Within r2SCAN meta-GGA, RuCo (P3m1) is found to have a DOS within ~0.2 eV of EF of 0.973 states/eV per atom, a spin polarization near the Fermi level of -12.23 % and a largest local spin magnetic moment μ_spin of 1.914 μ_B.
Within DFT (PBEsol), PbBaPBr (Pmm2) (remark: doubtful: the gap is so narrow that the bands may be crossed or inverted) is found to have a calculated direct gap Eg,dir of 0.895 eV.
Ru₄Mo (P-6m2) was studied in DFT (PBEsol), where its average volume per atom equals 13.7 Å³/atom.
Within DFT-LDA, Ni3Zn3GaSb (Amm2) (at 8 GPa) is found to have an average volume per atom of 12.5 Å³/atom.
zinc silicon nitride (ZnSiN₂) (P-6m2) (at 2 GPa) was studied in rev-vdW-DF2, where its average volume per atom equals 11.7 Å³/atom.
aluminum antimonide (AlSb) (-2% uniaxial strain along [111]) was studied in DFT (PBE), where its ΔE vs. the undeformed cell equals 3.383 meV per atom and its uniaxial stress σ (positive in tension) equals -1.773 GPa.
Within DFT (PBEsol), MgHgAsBr (R3m) is found to have an average volume per atom of 30.0 Å³/atom.
VSe (Cmcm) was studied in DFT (PBEsol), where its largest local spin magnetic moment μ_spin equals 2.001 μ_B.
Within SevenNet-l3i5 (machine-learned potential), AgReO4 (I41/a) is found to have a Hill shear modulus of 3.98 GPa, an aggregate Young's modulus Y (VRH) of 11.33 GPa, an elastic tensor component C11 of 35.13 GPa, an elastic tensor component C12 of 11.58 GPa, an elastic tensor component C13 of 27.48 GPa and an elastic tensor component C33 of 50.26 GPa.
V₂SeTe₃ (P3m1) was studied in rev-vdW-DF2, where its crystal density equals 6.517 g/cm3, its mean nearest-neighbour (NN) spacing equals 2.634 Å, its cell parameter a equals 3.516 Å, its length of lattice vector c equals 13.41 Å and its average nearest-neighbor distance at the 6-coordinate V site equals 2.653 Å.
magnesium metavanadate (MgV₂O₆) (C2/m) (at 10 GPa) was studied in WC, where its electron band mass equals 2.16 m_0.
metallic rhodium (Rh) was studied in DFT-LDA, where its bulk modulus equals 323 GPa. Experiment gives it a bulk modulus of 270.5 GPa (fcc).
GaAlN₂ (P3m1) (at 3 GPa) was studied in DFT (PBE), where its cell parameter a equals 3.158 Å, its length of lattice vector c equals 5.120 Å, its crystal density equals 4.682 g/cm3, its mean nearest-neighbour (NN) spacing equals 1.914 Å and its average nearest-neighbor distance at the 4-coordinate Al site equals 1.909 Å.
ZrCu (Cm) (+2.4% uniaxial strain along [100]) was studied in DFT (PBEsol), where its DOS within ~0.2 eV of EF equals 0.989 states/eV per atom, its ΔE vs. the undeformed cell equals 2.008 meV per atom and its uniaxial stress σ (positive in tension) equals 1.658 GPa.
Within PBE+U, GdNi4Cd2 (I4/mcm) is found to have a largest local spin magnetic moment μ_spin of 6.920 μ_B.
Within PET-OMat-S (machine-learned potential), hexagonal close-packed niobium metal is found to have a ΔE vs. FCC of -28.23 meV per atom.